Calculated properties

rev-vdW-DF2 run on reaction Ni(CH₂CHCH₂)₂* → Ni(CH₂CHCH₂)(CH₂CHCH)* + H* on Ni-terminated δ-Ni₂Si(100) (axes b < a < c) precovered with 5.7 Cl per nm², 1.05 nm² of surface per periodic cell (remark: this method missed its lab check on clean surfaces' barriers) finished: activation barrier from the adsorbed reactant = 1.05 eV, energy of the transition state relative to the gas-phase reactant = -0.62 eV
r²SCAN run on ScAl (space group Pm-3m), Cd migration by the vacancy mechanism, on Al's site, paired with a vacancy of Al (remark: this method missed its lab check; the whole cell distorts, so it may depend on the cell's size; an upper bound) finished: activation energy of diffusion at a fixed vacancy concentration = 2.77 eV
rev-vdW-DF2 run on reaction Hf(cyclo[C(CH2)CHCHCHCH])* → Hf* + cyclo[C(CH2)CHCHCHCH]* on Si-terminated HfSi(210) (axes b < c < a) (remark: this method missed its lab check) finished: activation barrier from the adsorbed reactant = 2.76 eV
r²SCAN run on amorphous In-Ga oxide (In:Ga = 1:2), Ga atom (bonded to 4 O; 2.38 Å from the defect) at interstitial H (charge -1; as a hydroxyl; nearest metals Ga at 2.4 Å, Ga at 2.5 Å, Ga at 2.8 Å, In at 2.9 Å and In at 3.2 Å) (remark: not checked against measurements; a learned potential made the glass; metals trap two of the electrons, and in HSE06 such forms are almost never as stable as charge +1; includes a lasting rearrangement of the glass; without the cell's charged background, about 0.2 eV higher per unit of positive charge; with the core hole its sign may differ) finished: initial-state Ga 1s binding-energy shift (relative to its element's mean in the defect-free film) = -0.26 eV, initial-state Ga 1s binding-energy shift (relative to the same atom without the defect) = -0.11 eV
HSE06 run on Hf on Si's site near the interface of HfO2 on Si(001), 1.3 Å into the Si from interface 2, the lower (001) face of Si against HfO2, at a site bonded to 4 Si (remark: one site in one model; a metastable level; includes a wider rearrangement of the stack) finished: transition level above valence band of Si (-1/-2) = 1.06 eV, transition level below conduction band of Si (-1/-2) = 0.07 eV, transition level above valence band of amorphous HfO2 (-1/-2) = 3.91 eV, transition level below conduction band of amorphous HfO2 (-1/-2) = 1.64 eV
rev-vdW-DF2 run on the reaction HCOOH* → COOH* + H* on Ru(10-15) precovered with 2.2 tmm per nm², 1.35 nm² cell, tmm: trimethylenemethane (remark: the layer has a lower arrangement that the search missed; the barrier may be too high, as the path starts above the reactants' lowest state; counts from the reactant's rearranged layer; the top may be too high, as its layer is in a higher form than the reactant's; the search may have missed a lower arrangement of the layer) finished: C-H distance in the transition state (breaking bond) = 1.34 Å, magnitude of the transition state's imaginary frequency (rigid slab) = 127 cm-1, net Bader charge on the adsorbate in the transition state = -0.51 e, zero-point correction to the forward barrier = -0.10 eV
PBEsol ΔSCF on r2SCAN geometries run on cubic Y2O3 (space group Ia-3), F on O's site next to Si on Y's site, charge 0, on the Y site with 6 O at 2.25 to 2.33 Å, atom: O with 1 Si at 1.71 Å and 3 Y at 2.42 to 2.52 Å, 1.7 Å from the defect (remark: such values missed their lab check) finished: core-level O 1s binding-energy shift (relative to the perfect crystal) = 0.82 eV
optB88-vdW//rev-vdW-DF2 run on formation of Mo(NH)(PF₃)₄* and H* from Mo(NH₂)(PF₃)₄* on the Mo/N-terminated β-Mo₂N(001) slab (remark: the same calculation in rev-vdW-DF2 missed its lab check) finished: activation barrier from the adsorbed reactant = 1.21 eV
r2SCAN+rVV10 run on Pca2_1 ZrO₂ (101) slab in vacuum (8 cation layers), polar axis [001], H₂O-covered surfaces (5 H₂O/37 Å² each) (remark: not checked against measurements; it may have no barrier to the lower form; some molecules are loosely bound and turn easily; sensitive to the arrangement of H; only metastable; the k-mesh can miss a band edge) finished: electron affinity (from the bulk band edge, polarization's positive face) = 0.52 eV
RPBE run on single Mo atom adsorbed at an A-type, square-microfaceted step of Zn(0001) (remark: the same calculation in r2SCAN+rVV10 missed its lab check on barriers; the adatom is metastable, as it's lower once it enters or rearranges the surface; the adatom is partly embedded, or the surface buckles under it; probably depends on the cell's size; functionals disagree on its spin) finished: hopping barrier along the step's foot = 0.871 eV
DD-PBE0 on HSE06 geometries run on AlN (aluminum nitride), S-vacancy pair (SN–VN), charge -1, spin 1/2, about C1 symmetry, nucleus: Al with 3 N at 1.94 to 1.97 Å, with the most spin (remark: the isotropic part lacks core polarization) finished: isotropic ²⁷Al hyperfine coupling a = 356 MHz, axial ²⁷Al hyperfine coupling b (A∥ = a + 2b) = 17.8 MHz
r2SCAN+rVV10 run on clean Ir(111) surface, band of the twist of NH2 bonded to two Ir (the higher in wavenumber of 2 such; one mode per cell) at the reacting site after the step N2H4 → NH2* + NH2* (N2H4 dissociates at its N-N bond), cell covering 1.0 square nanometres (remark: such values missed their lab check in r2SCAN+rVV10; the product may have lower forms) finished: harmonic wavenumber = 817 cm-1, harmonic wavenumber with D in place of H = 580 cm-1
r²SCAN run on amorphous In-Ga mixed oxide with a molar In-to-Ga ratio of 2:1, Ga atom (neighbours O at 1.87, 1.88, 1.90, 2.02 and 2.03 Å; nearest metal In at 3.27 Å), defect-free quenched configuration #5 (remark: not checked against measurements; a learned potential made the glass) finished: initial-state Ga 1s binding-energy shift (relative to its element's mean in the defect-free film) = 0.13 eV
binary-encounter-Bethe (BEB) theory on G0W0 levels//ωB97X-D3(BJ) run on gaseous NiI, name: nickel monoiodide (remark: not checked against measurements) finished: total electron-impact ionization cross section at 70 eV = 8.81 Å², total electron-impact ionization cross section at 100 eV = 8.76 Å², total electron-impact ionization cross section at 200 eV = 7.46 Å², total electron-impact ionization cross section at 500 eV = 4.81 Å², total electron-impact ionization cross section at 1000 eV = 3.06 Å²
r2SCAN molecular dynamics run on pristine Cu(110) after an uptake of 2.8 N atoms nm⁻², recoil ejection of N from the surface, 5.247 eV primary knock-on atom N, 0.02 Å deeper than the outermost atom, 4 N–Cu bonds to the slab, directed along the normal toward vacuum, 0.72 nm² cell, 0 K, one simulation finished: greatest force pulling the N back = 3.24 eV/Å, rise of the N at the greatest force = 1.33 Å, angle of its flight from the normal (as the N comes clear) = 0 degrees, kinetic energy of its lateral motion (as the N comes clear) = 0.00 eV, kinetic energy of the slab (as the N comes clear) = 0.25 eV, largest displacement in the slab (as the N comes clear) = 0.36 Å
r²SCAN run on additional Cl atom in a-W₂C, avg. over cells, site of lowest energy (remark: a most stable site has a host atom moved to another place, and a lower one may have been missed; a learned potential made the glass) finished: distance from Cl to the nearest host atom = 2.37 Å, coordination number of Cl = 5.3